According to r2SCAN+rVV10, K4AuHCl2 (P2/m) has an energy offset between the first and second valence bands of 0.51 eV.

According to r²SCAN, Li3Sc3GeS8 (R-3m) has an energy offset between the first and second valence bands of 0.00 eV.

At the r2SCAN+rVV10 level, Ca4PBr5 (C2/m) shows an energy offset between the first and second valence bands of 0.36 eV.

According to r2SCAN+rVV10, MgZnTe2 (Pmc21) has an energy offset between the first and second valence bands of 0.00 eV.

According to r²SCAN, K3Hg2SbO6 (C2/m) has an energy offset between the first and second valence bands of 0.42 eV.

According to r2SCAN+rVV10, C7H6BFO3 (P-1) has an energy offset between the first and second valence bands of 0.00 eV.

At the r²SCAN level, ZnGaAlO4 (Imma) shows an energy offset between the first and second valence bands of 0.00 eV.

At the r2SCAN+rVV10 level, Cs2PbCe2Se6 (C2/m) shows an energy offset between the first and second valence bands of 0.30 eV.

At the r²SCAN level, Rb3Ca2H7 (I4/mmm) shows an energy offset between the first and second valence bands of 0.00 eV.

According to r2SCAN+rVV10, Tl3SeI (P63/mmc) has an energy offset between the first and second valence bands of 0.43 eV.

At the r2SCAN+rVV10 level, Rb6HBr3Cl2 (C2/m) shows an energy offset between the first and second valence bands of 1.41 eV.

According to r²SCAN, NaBe2GaCl6 (C2/c) has an energy offset between the first and second valence bands of 0.00 eV.

According to r²SCAN, spinel CdIn2S4 has an energy offset between the first and second valence bands of 0.00 eV.

At the r2SCAN+rVV10 level, C14H13NO6 (P-1) shows an energy offset between the first and second valence bands of 0.00 eV.

At the r²SCAN level, CaP2N4 (Cc) shows an energy offset between the first and second valence bands of 0.59 eV.

According to r²SCAN, CsPb2IF4 (P4/mmm) has an energy offset between the first and second valence bands of 0.42 eV.

At the r²SCAN level, RbLa2NbO6 (C2/m) shows an energy offset between the first and second valence bands of 0.00 eV.

At the r²SCAN level, Li3PrPm2Se6 (C2/m) shows an energy offset between the first and second valence bands of 0.16 eV.

At the r²SCAN level, SrSc2O4 (C2/c) shows an energy offset between the first and second valence bands of 0.00 eV.

At the r²SCAN level, RhSnTe (P21/c) shows an energy offset between the first and second valence bands of 0.33 eV.

According to r²SCAN, CaAl2C2 (P-3m1) has an energy offset between the first and second valence bands of 0.00 eV.

At the r²SCAN level, NaCaAsO4 (Pnma) shows an energy offset between the first and second valence bands of 0.00 eV.

According to r²SCAN, In4Sn3O12 (P1) has an energy offset between the first and second valence bands of 0.01 eV.

At the r2SCAN+rVV10 level, BaCa3S4 (P4/mmm) shows an energy offset between the first and second valence bands of 0.00 eV.

At the r²SCAN level, K5ClF4 (R-3m) shows an energy offset between the first and second valence bands of 0.00 eV.

At the r2SCAN+rVV10 level, CsICl4 (C2/c) shows an energy offset between the first and second valence bands of 0.02 eV.

At the r²SCAN level, TmPtSb (F-43m) shows an energy offset between the first and second valence bands of 0.00 eV.

At the r²SCAN level, Li3FeH7 (Cm) shows an energy offset between the first and second valence bands of 0.00 eV.

At the r2SCAN+rVV10 level, CsKHgCl4 (P21/m) shows an energy offset between the first and second valence bands of 0.00 eV.

According to r2SCAN+rVV10, Rb3K3CaBr8 (R-3m) has an energy offset between the first and second valence bands of 0.00 eV.

At the r2SCAN+rVV10 level, CuIn5Se8 (C2) shows an energy offset between the first and second valence bands of 0.03 eV.

At the r2SCAN+rVV10 level, teschemacherite (NH4HCO3) shows an energy offset between the first and second valence bands of 0.00 eV.